DFT results

NiAuSn (space group No. 139), uniaxially strained by +1.5% along [100], zero transverse strain / SevenNet-0 (machine-learned potential) / elastic strain energy: 2.031 meV per atom / longitudinal stress in uniaxial tension (+) or compression (−): 2.397 GPa
BaCaMgTe3 (space group No. 63), under biaxial strain of -3% in the (100) plane / PBEsol / elastic strain energy: 8.913 meV per atom / average in-plane stress (tensile positive): -1.493 GPa
CdHgS2 (space group I-42d), +1% biaxial strain in the (100) plane / SevenNet-0+D3(BJ) (machine-learned potential) / elastic strain energy: 0.380 meV per atom / average in-plane stress (tensile positive): 0.236 GPa
Pb4SnS4Se (space group No. 166), (0001) plane strained biaxially by +2%, remaining dimensions unchanged / r2SCAN / elastic strain energy: 8.087 meV per atom / average in-plane stress (tensile positive): 2.323 GPa
CdInAsS (space group No. 160), uniaxial [0001] strain of -1.5% / MACE-MPA-0 (machine-learned potential) / elastic strain energy: 1.623 meV per atom / longitudinal stress in uniaxial tension (+) or compression (−): -1.228 GPa
Al2Te5 (space group No. 36), under biaxial strain of +2% in the (001) plane / rVV10 / elastic strain energy: 4.150 meV per atom / average in-plane stress (tensile positive): 0.948 GPa
anti-ReO3 copper nitride, uniaxial [111] strain of +1.5% / r2SCAN / elastic strain energy: 0.533 meV per atom / longitudinal stress in uniaxial tension (+) or compression (−): 0.850 GPa
ordered Mg0.5Zn0.5O (space group No. 65), (001) plane strained biaxially by +1.5%, remaining dimensions unchanged / rigid-ion Morse (force field) / elastic strain energy: 3.874 meV per atom / average in-plane stress (tensile positive): 3.257 GPa
B2 CoFe (space group Pm-3m), +1.2% biaxial strain in the (110) plane / MEAM (force field) / elastic strain energy: 4.296 meV per atom / average in-plane stress (tensile positive): 4.778 GPa
V2S5 (space group P21/m), +0.5% biaxial strain in the (001) plane / r²SCAN+D3(BJ) / elastic strain energy: 0.356 meV per atom / average in-plane stress (tensile positive): 0.549 GPa
aluminum nitride (space group No. 216), strained +2.4% in shear between [001] and [110] / LDA / elastic strain energy: 3.483 meV per atom / σ_shear: 4.572 GPa
skutterudite iridium triantimonide, under biaxial strain of -0.8% in the (111) plane / PBEsol / elastic strain energy: 2.023 meV per atom / average in-plane stress (tensile positive): -1.640 GPa
Sr2RuH6 (space group No. 225), under biaxial strain of +3% in the (001) plane / r2SCAN / elastic strain energy: 7.981 meV per atom / average in-plane stress (tensile positive): 3.359 GPa
Sc3Ni2Zn (space group No. 123), under biaxial strain of -1.2% in the (100) plane / PET-OMat-S (machine-learned potential) / elastic strain energy: 1.905 meV per atom / average in-plane stress (tensile positive): -1.542 GPa
Ba2Sb (space group I4/mmm), -1% uniaxial strain along [110] / PBEsol / elastic strain energy: 0.531 meV per atom / longitudinal stress in uniaxial tension (+) or compression (−): -0.422 GPa
ordered InP0.5As0.5 (space group No. 156), under biaxial strain of -2.4% in the (0001) plane / r2SCAN / elastic strain energy: 13.72 meV per atom / average in-plane stress (tensile positive): -3.490 GPa